{"compound": "PH3 on an a-SiO2 surface with an OH density of 4.1 nm⁻²", "system": "0.69 intact molecules per nm²", "method": "HSE06-D3//r²SCAN+rVV10", "remark": "the same calculation in r2SCAN+rVV10 missed its lab check; one small patch, and a learned potential made the glass; the surface is metastable, as it has a lower form", "energy of adsorption, negative when adsorption is favorable [eV]": -0.56}